{"compound": "bare Ru(0001)", "system": "reaction [C6H4N3]H* + Hf(NMe2)4 → [C6H4N3]Hf(NMe2)3* + HNMe2 (Hf(NMe2)4 = tetrakis(dimethylamido)hafnium) at a full inhibitor layer of benzotriazole (bound by benzotriazole → C6H5N3*; 1.9 per nm²), 1.57 nm² cell, gas at 10 Pa", "method": "transition-state theory on r²SCAN+rVV10", "remark": "not checked against measurements; a higher saddle may lie on the way; with estimated vibrations", "base-10 logarithm of the per-site net rate in s⁻¹ at 150 °C, assuming no competing reactions": 4.1, "base-10 logarithm of the per-site net rate in s⁻¹ at 250 °C, assuming no competing reactions": 3.4, "base-10 logarithm of the per-site net rate in s⁻¹ at 350 °C, assuming no competing reactions": 1.9}
{"compound": "methylated a-SiO₂ (SiOCH model) with 2.8 Si-CH₃ and 1.4 OH per nm²", "system": "reaction OH* + Si(nBu)(OH)3 → C4H11O3Si* + H2O (Si(nBu)(OH)3 = butyltrihydroxysilane), 1.45 nm² supercell, gas pressure 10 Pa", "method": "transition-state theory on HSE06-D3(BJ)//r²SCAN+rVV10", "remark": "r2SCAN+rVV10 missed its lab check on sticking probabilities; one patch of a glass that a learned potential made; the slab may have a lower form; with estimated vibrations", "common logarithm of the forward reaction rate coefficient (per second, from the adsorbed state) at 250 °C": -1.5}
{"compound": "isolated neutral Si–Mo atom pair", "system": "head-on impact, CM-frame energies, lowest electronic state obtained", "method": "scalar-relativistic LDA", "remark": "not checked against measurements", "turning-point distance for a collision energy of 1000 eV [Å]": 0.519, "turning-point distance for a collision energy of 3000 eV [Å]": 0.3482}
{"compound": "YNiAl₄", "space_group": "Cmcm, orthorhombic", "system": "r²SCAN meta-GGA geometry, axes labelled b, c, a from longest to shortest", "method": "DFT-HSE06", "(ρ₀λ)_a, constant mean free path [×10⁻¹⁶ Ω m²]": 12.2, "(ρ₀λ)_b, constant mean free path [×10⁻¹⁶ Ω m²]": 32.4, "ρλ along the c axis at constant λ [×10⁻¹⁶ Ω m²]": 14.4, "ρ0λ from the directionally averaged conductivity in the constant-mean-free-path approximation [×10⁻¹⁶ Ω m²]": 16.5}